DFT results

- lone yttrium adatom on suspended monolayer 1H-MoTe2 with one oxygen dopant replacing an Te atom of the upper face, at its adsorption site for approach from above: r2SCAN+rVV10 (remark: this method missed its lab check) atom height above the monolayer mid-plane 2.76 Å